Calculated properties

cubic Laves phase Co$_{2}$Ta
functional: optB86b-vdW
a-axis lattice constant: 6.677 angstrom
experiment: a = 6.72 Å (MgCu2 type (C15))